{"compound": "Si dangling bond (backed by two N and one O) with Al in place of the Si near the interface of SiO2 on Si3N4", "system": "z = 0.7 Å into amorphous Si3N4, with z = 0 at interface 2", "method": "HSE", "remark": "one site in one model; includes a wider rearrangement of the stack; a hybrid's energy for a metal is a doubtful reference; not checked against measurements", "passivation reaction energy (negative if exothermic) exchanging atoms with fcc Al and Si (Fermi level at mid-gap of amorphous Si3N4) [eV]": -1.97}